[r²SCAN + Boltzmann transport with a constant mean free path] hexagonal Zr2PbC (#194), DFT-r2SCAN optimised crystal structure (remark: not checked against measurements): three-axis-averaged transverse orbital Δρ/ρ(0) at Bℓ = 100 T nm (ℓ the mean free path) = 1.3 %, three-axis-averaged transverse orbital Δρ/ρ(0) at Bℓ = 1000 T nm (ℓ the mean free path) = 36 %, three-axis-averaged longitudinal orbital magnetoresistance at Bλ = 100 T·nm = 0.71 %, three-axis-averaged longitudinal orbital magnetoresistance at Bλ = 1000 T·nm = 11 %